We ran RPBE at r2SCAN's lattice on the C_Si-Cu_i associate in α-quartz O2Si [#154] (charge +2, C1 symmetry, local vibrational mode: the highest of 2) (remark: its lab check passed, but had no case like this) and found that its harmonic wavenumber ν̃ is 1490 cm⁻¹.
We ran RPBE at r2SCAN's lattice on Se on Si's site next to interstitial O in diamond cubic Si [Fd-3m] (charge +2, Cs symmetry, local vibrational mode: the 2nd highest of 2, mostly of atoms other than the defect's O) and found that its harmonic mode frequency ω (64-site supercell, Brillouin zone sampled at one point) is 622 cm⁻¹.